Computed values

clean Mo(110), reaction [C6H17N2Si]* + Mo(MeCp)(CO)2(NO) → [C6H17N2Si]Mo(MeCp)(CO)(NO)* + CO (Mo(MeCp)(CO)2(NO) = dicarbonyl(methylcyclopentadienyl)(nitrosyl)molybdenum) at a full inhibitor layer of bis(dimethylamino)dimethylsilane (bound by SiMe2(NMe2)2 → SiC6H17N2* + ½ H2; 2.0 per nm²), cell footprint 1.54 nm², gas pressure set to 10 Pa by transition-state theory on rev-vdW-DF2//r²SCAN+rVV10 (remark: not checked against measurements; an unconfirmed saddle; the separated products may be too high; with estimated vibrations) => log10 of net reaction events per site per second at 150 °C, disregarding competing reactions -24.3, log10 of net reaction events per site per second at 250 °C, disregarding competing reactions -20.5, log10 of net reaction events per site per second at 350 °C, disregarding competing reactions -17.9
a-HfO2 with a surface OH coverage of 6.7 per nm², reaction O-H* + HfCpCl3 → O-HfCl3* + CpH (HfCpCl3 = trichloro(cyclopentadienyl)hafnium) at a full inhibitor layer of (dimethylamino)trimethylsilane (bound by SiMe3(NMe2) + H* → SiC3H9* + C2H7N; 2.5 per nm²), cell footprint 1.19 nm², gas pressure set to 10 Pa by transition-state theory on ωB97M-V//r²SCAN+rVV10 (remark: not checked against measurements; one patch of a glass that a learned potential made; with estimated vibrations) => log10 of net reaction events per site per second at 150 °C, disregarding competing reactions -12.2, log10 of net reaction events per site per second at 250 °C, disregarding competing reactions -10.5, log10 of net reaction events per site per second at 350 °C, disregarding competing reactions -9.3
Ru(0001) precovered with one monolayer of H in threefold fcc hollows, reaction Ru(tmm)(CO)3 → C7H5O3Ru* + H* (by C-H scission; Ru(tmm)(CO)3 = tricarbonyl(trimethylenemethane)ruthenium), cell footprint 1.01 nm², gas pressure set to 10 Pa by transition-state theory on rev-vdW-DF2//r²SCAN+rVV10 (remark: this method missed its lab check on sticking probabilities; another reaction may be faster; with estimated vibrations) => Arrhenius activation energy of the surface reaction starting from the adsorbed state at 250 °C 1.91 eV, log k (base 10, k in s⁻¹) for the surface reaction from the adsorbed state at 250 °C -6.4, log10 kr (reverse reaction, kr in s⁻¹) at 250 °C 10.6, log10 of the reaction probability at 250 °C -20.3
amorphous Ta2O5 surface with an OH density of 4.7 nm⁻² and chemisorbed O-Mo(PhEt)(PhEt·H)* formed when Mo(PhEt)2 reacts at O-H* with H transferred to one ethylbenzene ligand, reaction Mo(PhEt)(PhEt·H)* + H2 → MoH(PhEt)(PhEt·H)* + H* (with that H on an atom that held the fragment), slab cell with a surface area of 1.27 nm² by r²SCAN+rVV10 (remark: one patch of a glass that a learned potential made; the precursor's own reaction is doubtful; the reference surface isn't in its lowest form; the slab has a lower form; the surface rearranged as it relaxed) => Bader charge on the reacting O atom in the transition state -1.27 e, Bader charge on the reacting Mo atom in the transition state 1.40 e
native oxide of tungsten, modeled as amorphous WO3 with 4.1 OH per nm², reaction Mo(MeCp)(CO)2(NO) → Mo(MeCp)(CO)(NO)* + CO (Mo(MeCp)(CO)2(NO) = dicarbonyl(methylcyclopentadienyl)(nitrosyl)molybdenum), slab cell with a surface area of 1.46 nm² by r²SCAN+rVV10 (remark: one patch of a glass that a learned potential made) => dTS(Mo–O) of the bond formed in the reaction 2.17 Å, dTS(Mo–C) of the bond cleaved in the reaction 2.51 Å, lower bound on the saddle-point imaginary frequency 80 cm⁻¹
Si0.5Ge0.5(100)-(2×1), with one H on each dimer atom, B2H6 adsorbed, 1.22 nm² cell by r²SCAN+rVV10 (remark: one random arrangement of the alloy) => adsorption-induced change in cell dipole moment, positive with the positive end outward 0.00 e Å, vibrational zero-point term in the adsorption energy 0.02 eV, molar entropy of adsorption (harmonic) at 250 °C and 1 bar -112 J/(mol K)
clean Cu(111), reaction RuO4 → RuO3* + O* at a full inhibitor layer of 1-octanethiol (bound by OctSH → C8H17S* + ½ H2; 6.1 per nm²), less one molecule per cell,, slab cell with a surface area of 1.48 nm² by r²SCAN+rVV10 (remark: an unconfirmed saddle; its electronic state is in doubt) => Bader charge on the reacting Cu atom in the transition state 0.40 e, Bader charge on the reacting Ru atom in the transition state 1.67 e, Bader charge on the reacting O atom in the transition state -1.07 e
bare Ir(111), HfCl4 adsorbed on a full inhibitor layer of butanethiol (bound by BuSH → C4H9S* + ½ H2; 5.7 per nm²), 1.59 nm² cell by rev-vdW-DF2//r²SCAN+rVV10 (remark: not checked against measurements) => non-dissociative adsorption energy (negative if bound) -0.23 eV
clean copper (111) versus OH-terminated amorphous HfO2 (6.7 OH/nm²), initial uptake of dicarbonyl(cyclopentadienyl)cobalt with no inhibitor, 10 Pa precursor partial pressure by transition-state theory on rev-vdW-DF2//r²SCAN+rVV10 (no better than guessing on published processes) (remark: this method missed its lab check on sticking probabilities; first steps on ideal surfaces, not a film's selectivity; one patch of a glass that a learned potential made; the limits are for a further step that takes 1 s or no time; this approach missed its lab check on selectivity; uptake on Cu(111) may be too high; uptake on HfO2 is rough) => lower limit of log10 of the uptake-rate ratio Cu(111)/HfO2 at 150 °C 11.2, lower limit of log10 of the uptake-rate ratio Cu(111)/HfO2 at 250 °C 6.7, lower limit of log10 of the uptake-rate ratio Cu(111)/HfO2 at 350 °C 5.7, upper end of the range of log10(rate on Cu(111) / rate on HfO2) for uptake at 150 °C 16.4, upper end of the range of log10(rate on Cu(111) / rate on HfO2) for uptake at 250 °C 14.1, upper end of the range of log10(rate on Cu(111) / rate on HfO2) for uptake at 350 °C 12.3
clean Pt(111), reaction MoO2Cl2 → MoO2Cl* + Cl* at a full inhibitor layer of acetic acid (bound by AcOH → C2H3O2* + ½ H2; 7.2 per nm²), less one molecule per cell,, slab cell with a surface area of 1.67 nm² by r²SCAN+rVV10 (remark: not checked against measurements; includes a rearrangement of the surface; the inhibitors move aside, over an unknown barrier) => energy of the adsorbed products relative to the separated reactants -0.85 eV
Co native oxide surface model: wurtzite CoO(0001), 5.7 OH/nm², all bridging, reaction HfCl4 → HfCl3* + Cl* at a full inhibitor layer of (dimethylamino)trimethylsilane (bound by SiMe3(NMe2) + H* → SiC3H9* + C2H7N; 2.8 per nm²), cell footprint 1.40 nm², gas pressure set to 10 Pa by transition-state theory on r²SCAN+rVV10 (remark: not checked against measurements; with estimated vibrations) => log10(ν / s⁻¹) of the reaction out of the adsorbed state at 250 °C 11.7, log k (base 10, k in s⁻¹) for the surface reaction from the adsorbed state at 250 °C -1.9
F/NH-terminated amorphous Si3N4 (4.3 F nm⁻², 4.3 NH nm⁻²), reaction F* + Hf(MeCp)2Me(OMe) → OMe* + Hf(MeCp)2MeF (Hf(MeCp)2Me(OMe) = methoxo(methyl)bis(methylcyclopentadienyl)hafnium), slab cell with a surface area of 1.16 nm² by r²SCAN+rVV10 (remark: this method missed its lab check on barriers; a higher saddle may lie on the way; its edge-sharing tetrahedra may be unusually reactive; one patch of a glass that a learned potential made; the slab has a lower form) => barrier height measured from the adsorbed state 1.07 eV, apparent activation energy relative to the separated reactants 0.04 eV
pristine (100) surface of TiC, reaction MoOCl4 → MoCl4* + O*, slab cell with a surface area of 1.21 nm² by r²SCAN+rVV10 (remark: this method missed its lab check on barriers) => barrier height measured from the adsorbed state 1.76 eV, apparent activation energy relative to the separated reactants -2.10 eV
Cl/Si(100)-(2×1) at one Cl per dimer atom, reaction Ru(tmm)(CO)3 → Ru(tmm)(CO)2* + CO (Ru(tmm)(CO)3 = tricarbonyl(trimethylenemethane)ruthenium), cell footprint 1.18 nm², gas pressure set to 10 Pa by transition-state theory on rev-vdW-DF2//r²SCAN+rVV10 (remark: this method missed its lab check on sticking probabilities) => log10 of net reaction events per site per second at 150 °C, disregarding competing reactions -18.0, log10 of net reaction events per site per second at 250 °C, disregarding competing reactions -14.3, log10 of net reaction events per site per second at 350 °C, disregarding competing reactions -11.8, log10 of net reaction events per site per second at 450 °C, disregarding competing reactions -10.0
clean W(110), reaction C2H6Si* → CH3* + CH3Si* at a full inhibitor layer of dichlorodimethylsilane (bound by SiMe2Cl2 → SiC2H6* + 2 Cl*; 2.0 per nm²), slab cell with a surface area of 1.48 nm² by transition-state theory on optB88-vdW//r²SCAN+rVV10 (remark: r2SCAN+rVV10 missed its lab check on layers' densities and losses; other bonds change too; with estimated vibrations) => Arrhenius activation energy of the forward reaction at 250 °C 0.36 eV, common logarithm of the forward-reaction rate coefficient in s⁻¹ at 250 °C 9.7, base-10 logarithm of the per-site forward rate in s⁻¹ at 250 °C, assuming no reverse reaction 9.7
Cu2O(100) with 5.6 bridging OH per nm² (a model of copper's native oxide), carrying the product of Ru(cymene)(chd) → C16H21Ru* + H* (by C-H scission, and then H2O leaves to the gas, taking the surface's OH with it), reaction Ru(cymene)(C6H7)* + H2 → Ru(C6H7)(H2)* + cymene (with the co-reactant's H-H bond parted), slab cell with a surface area of 1.43 nm² by HSE06-D3(BJ)//r²SCAN+rVV10 (remark: not checked against measurements; a lower path may exist; from a constrained structure, not a true saddle; the precursor's own reaction is doubtful) => apparent activation energy relative to the separated reactants 1.50 eV
amorphous MoO3, OH coverage 4.1 nm⁻² (native MoOx model), reaction Ru(EtCp)2 → C14H17Ru* + H* (by C-H scission; Ru(EtCp)2 = bis(ethylcyclopentadienyl)ruthenium) at a full inhibitor layer of aniline (bound by aniline + OH* → C6H6N* + H2O; 2.7 per nm²), slab cell with a surface area of 1.46 nm² by HSE06-D3(BJ)//r²SCAN+rVV10 (remark: not checked against measurements; from a constrained structure, not a true saddle; one patch of a glass that a learned potential made) => apparent activation energy relative to the separated reactants 0.54 eV, barrier height measured from the adsorbed state 1.58 eV, ETS(inhibited) − ETS(uninhibited), each at its best site 0.54 eV
a-SiO2 surface covered with fluorine at 4.1 atoms/nm², bis(ethylbenzene)molybdenum adsorbed, slab cell with a surface area of 1.45 nm² by optB88-vdW//r²SCAN+rVV10 (remark: not checked against measurements; a structure isn't fully relaxed; one patch of a glass that a learned potential made; the slab has a lower form) => non-dissociative adsorption energy (negative if bound) -1.00 eV
hydroxylated monoclinic ZrO2(-111), with 4.5 bridging OH per nm², carrying the product of Ru(chd)(CO)3 → Ru(chd)(CO)2* + CO, H2 adsorbed, slab cell with a surface area of 1.33 nm² by transition-state theory on r²SCAN+rVV10 (remark: not checked against measurements) => Arrhenius activation energy for molecular desorption (250 °C) 0.02 eV, log10 of the prefactor of molecular desorption in s⁻¹ at 250 °C 13.2, log10 k_des (k_des in s⁻¹) for desorption of the intact molecule at 150 °C 12.9, log10 k_des (k_des in s⁻¹) for desorption of the intact molecule at 250 °C 13.0, log10 k_des (k_des in s⁻¹) for desorption of the intact molecule at 350 °C 13.0, log10 k_des (k_des in s⁻¹) for desorption of the intact molecule at 450 °C 13.0
bare TiN(100), reaction C4H10O3P* + H2 → BuPO3H2 + H* at a full inhibitor layer of butylphosphonic acid (bound by BuPO3H2 → PC4H10O3* + ½ H2; 5.6 per nm²), 1.78 nm² cell, gas at 10 Pa by transition-state theory on rev-vdW-DF2//r²SCAN+rVV10 (remark: r2SCAN+rVV10 missed its lab check on layers' densities and losses; a higher saddle may lie on the way) => log10 kr (reverse reaction, kr in s⁻¹) at 250 °C 10.1, log10 of the reaction probability at 250 °C -28.8
disordered RuO2/Ru(0001) with 3.8 OH nm⁻², a stand-in for ruthenium's native oxide, reaction O-[C4H12NSi]* + Ru(EtCp)2 → O-Ru(EtCp)* + [C4H12NSi]EtCp (Ru(EtCp)2 = bis(ethylcyclopentadienyl)ruthenium) at a full inhibitor layer of bis(dimethylamino)dimethylsilane (bound by SiMe2(NMe2)2 + H* → SiC4H12N* + C2H7N; 1.9 per nm²), slab cell with a surface area of 1.57 nm² by rev-vdW-DF2//r²SCAN+rVV10 (remark: not checked against measurements; from a constrained structure, not a true saddle; its electronic state is in doubt; one patch of a glass that a learned potential made) => apparent activation energy relative to the separated reactants 4.68 eV, barrier height measured from the adsorbed state 5.36 eV
GaN(0001) surface terminated by OH on three quarters of the top Ga and by H2O on the remaining quarter, inhibitor layer of aniline (bound by aniline + OH* → C6H6N* + H2O), slab cell with a surface area of 1.05 nm² by rev-vdW-DF2//r²SCAN+rVV10 (remark: r2SCAN+rVV10 missed its lab check on layers' densities and losses; sensitive to the site; some protons have moved; the slab has a lower form; this layer may not form) => reaction energy per newly adsorbed molecule as the surface density rises from 0 to 1 molecules/nm² 0.11 eV
a-Al2O3 with a surface OH coverage of 7.2 per nm², reaction O-[C3H9Si]* + InMe3 → O-InMe2* + [C3H9Si]Me (InMe3 = trimethylindium) at a full inhibitor layer of (dimethylamino)trimethylsilane (bound by SiMe3(NMe2) + H* → SiC3H9* + C2H7N; 2.7 per nm²), less one molecule per cell,, cell footprint 1.11 nm², gas pressure set to 10 Pa by transition-state theory on optB88-vdW//r²SCAN+rVV10 (remark: not checked against measurements; one patch of a glass that a learned potential made; the slab has a lower form; with estimated vibrations) => log k (base 10, k in s⁻¹) for the surface reaction from the adsorbed state at 250 °C -17.6
amorphous TiO2 with 4.1 OH per nm², carrying the product of O-H* + RuCp2 → O-Ru(C5H5)* + CpH, reaction Ru(C5H5)* + H2 → RuH* + CpH, 1.46 nm² cell, gas at 10 Pa by transition-state theory on optB88-vdW//r²SCAN+rVV10 (remark: not checked against measurements; a higher saddle may lie on the way; includes a rearrangement of the surface; one patch of a glass that a learned potential made; the adsorbed and transition states count from slightly different forms of the surface; the reference surface relaxed to a lower form; with estimated vibrations) => log k (base 10, k in s⁻¹) for the surface reaction from the adsorbed state at 250 °C 0.6
clean TiSi2(001) with the C54 structure, H2 adsorbed on a full inhibitor layer of acetic acid (bound by AcOH → C2H3O2* + H*; 3.2 per nm²), slab cell with a surface area of 1.57 nm² by RPBE//r²SCAN+rVV10 (remark: r2SCAN+rVV10 missed its lab check on layers' densities and losses; the slab has a lower form) => non-dissociative adsorption energy (negative if bound) 0.03 eV
bare CoSi2(111) slab with a Si-Co-Si top trilayer, tricarbonyl(trimethylenemethane)ruthenium adsorbed, slab cell with a surface area of 1.10 nm² by r²SCAN+rVV10 (remark: a lower, reacted state exists; includes a rearrangement of the surface; the adsorbed molecule has a nearly broken bond) => shortest distance from the molecule's Ru to the surface's Si 2.25 Å, shortest distance from the molecule's C to the surface's Si 1.94 Å, shortest distance from the molecule's C to the surface's Co 1.95 Å, percentage elongation of the most stretched Ru-C bond of the adsorbate 43 %, Bader charge of the adsorbate -1.92 e
pristine (110) surface of NiAl, reaction Ru(tmm)(CO)3 → C7H5O3Ru* + H* (by C-H scission; Ru(tmm)(CO)3 = tricarbonyl(trimethylenemethane)ruthenium), cell footprint 0.92 nm², gas pressure set to 10 Pa by transition-state theory on r²SCAN+rVV10 (remark: this method missed its lab check on sticking probabilities; a higher saddle may lie on the way; with estimated vibrations) => log10 kr (reverse reaction, kr in s⁻¹) at 250 °C 6.6, log10 of the reaction probability at 250 °C 0.0
clean cobalt (0001) versus OH-terminated amorphous SiO2 (4.1 OH/nm²), initial uptake of bis(cyclopentadienyl)dimethylhafnium with no inhibitor, 10 Pa precursor partial pressure by transition-state theory on rev-vdW-DF2//r²SCAN+rVV10 (no better than guessing on published processes) (remark: this method missed its lab check on sticking probabilities; first steps on ideal surfaces, not a film's selectivity; one patch of a glass that a learned potential made; the slab has a lower form; this approach missed its lab check on selectivity; uptake on Co(0001) may be too high) => log10 of the ratio of the uptake rate on Co(0001) to that on SiO2 at 150 °C 0.0, log10 of the ratio of the uptake rate on Co(0001) to that on SiO2 at 250 °C 0.1, log10 of the ratio of the uptake rate on Co(0001) to that on SiO2 at 350 °C 0.4
hydroxylated h-La2O3(0001) with 10.0 OH nm⁻², reaction MoO2Cl2 → MoO2Cl* + Cl* at a full inhibitor layer of aniline (bound by aniline + OH* → C6H6N* + H2O; 3.3 per nm²), slab cell with a surface area of 1.20 nm² by HSE06-D3(BJ)//r²SCAN+rVV10 (remark: not checked against measurements; other bonds change too; the slab has a lower form; the surface has many forms, and lower ones may exist) => energy of the adsorbed products relative to the separated reactants -1.59 eV